Computed values

Task: estimate the DSH result for Ge_Pb[0] in orthorhombic Ag2PbGeS4 (Ama2, No. 40) (32 atoms/cell).
Answer: calculated largest gap near EF 2.520 eV and calculated HOMO-LUMO gap 2.520 eV
Experiment gives undoped Ag2PbGeS4 (orthorhombic, Ama2) a band gap of 1.68 eV.

Q: What does DFT (LDA) give for trigonal Ca2MgS3 (P-3m1, No. 164) (remark: doubtful: it includes the strain energy of another functional's geometry)?
A: The E_f is -2.06 eV/atom.

Q: What does PBEsol+DMFT give for Fe_Mg in tetragonal MgC2 (P42/mnm, No. 136) (1 of 16 replaced)?
A: The max. long-lived d moment (PM state) is 2.053 μ_B and the max. instantaneous d moment is 2.302 μ_B.

Task: estimate the optB88-vdW result for Pt_Co in rhombohedral V2Mn3CoSi2 (R3m, No. 160) (1 of 4 replaced).
Answer: DOS near EF (about ±0.4 eV) 0.571 states/eV per atom

Q: What does DFT-PBEsol give for the (110) face of cubic NbRhCoGa (F-43m, No. 216) (film 10.7 angstroms in thickness)?
A: The mean nearest-neighbor separation is 2.529 Å, the film thickness measured between the outermost atomic centers is 8.747 Å and the shortest interatomic contact is 2.395 Å.

Q: What does hybrid DFT (HSE06) give for Ru_Zn in Zn2SiO4-II (1 of 16 replaced) (remark: doubtful: two programs disagree under PBEsol)?
A: The highest spin moment of any atom is 1.385 μ_B.

Task: estimate the DFT (LDA) result for the (010) surface of Rh5Sn (Cmmm) (17.4 Å film).
Answer: work function Φ 5.09 eV

Q: What does mBEEF give for hexagonal LiBaBi (P63/mmc, No. 194) (remark: doubtful: it includes the strain energy of another functional's geometry)?
A: The E_f is -0.94 eV/atom.

Q: What does r2SCAN+rVV10 give for Ru_S (3-fold site) in monoclinic Sb2AsS2 (C2/m, No. 12) (1 of 12 replaced)?
A: The average of the 3 shortest interatomic distances from the doping site is 2.500 Å and the change in cell volume per atom is -1.428 %.

Q: What does MS0 give for a neutral O vacancy (next to 1 Fe and 3 Ti) in FeTi2O5 (P-1) (32-atom cell)?
A: The total spin magnetic moment of the cell is 0.000 μ_B and the highest spin moment of any atom is 3.629 μ_B.

Task: estimate the DFT (r2SCAN) result for V_Sn[0] (4-fold site) in tetragonal Sr2Pd4Sn3As (P-4m2, No. 115) (30 atoms/cell).
Answer: DOS near EF (about ±0.4 eV) 0.457 states/eV per atom

Task: estimate the r2SCAN+SOC result for Nb_Ti in orthorhombic TiNi2Cu (Pmmn, No. 59) (1 of 8 replaced) (remark: doubtful: it includes the strain energy of another functional's geometry).
Answer: ΔE_sub 0.57 eV

Task: estimate the HSE12s result for orthorhombic Co3Ni (Pmmn, No. 59).
Answer: calculated band gap Eg 0.00 eV

Q: What does r2SCAN+D3(BJ) give for Ta_Sn[0] (site 1 of 2) in trigonal TaSn3S8 (P-3m1, No. 164) (36-atom supercell, referenced to the pure elements)?
A: The defect formation enthalpy ΔHf is -1.61 eV.

Task: estimate the HISS result for triclinic Ba2Ga4PSe7 (P1, No. 1) (pair arrangement: intermediate).
Answer: calculated largest gap near EF 2.300 eV and calculated HOMO-LUMO gap 2.300 eV

Q: What does DFT-PBEsol give for cubic Cs2PoI6 (Fm-3m, No. 225)?
A: The calculated band gap Eg is 1.33 eV.